Computed values

When Mg on B's site next to interstitial H in BN (F-43m) (charge +1, spin 1/2, about Cs symmetry, nucleus: N with 3 B at 1.52 Å and 1 Mg at 1.86 Å, with the most spin) is calculated with PBEsol on HSE06 geometries (remark: probably depends on the cell's size; the sign means little, as η is near 1), the quadrupolar coupling constant CQ for nitrogen-14 is -1.35 MHz.
We ran PBEsol on HSE06 geometries on B on Al's site next to C on N's site in wurtzite AlN (P63mc) (charge +2, spin 1/2, about Cs symmetry, nucleus: N with 4 Al at 1.86 to 1.93 Å, 3.32 Å from the atom with the most spin, mean of 2 alike) (remark: the sign means little, as η is near 1) and found that its quadrupolar coupling constant CQ for nitrogen-14 is 0.45 MHz.